Simulation summary

Formula  Symmetry  Theory  Remark  E$_{mix}$ (ref. Ba$_2$SrMnO$_6$ and Ba$_2$SrMnS$_6$, both Fm$\bar{3}$m) [meV atom⁻¹]
tetragonal Ba$_2$SrMnS$_5$O  I4mm, tetragonal  DFT-PBEsol  doubtful: the cell and its end members may not have kept one structure  -10.00
tetragonal Ba$_2$SrMnSO$_5$  I4mm, tetragonal  DFT-PBEsol  doubtful: the cell and its end members may not have kept one structure  11.96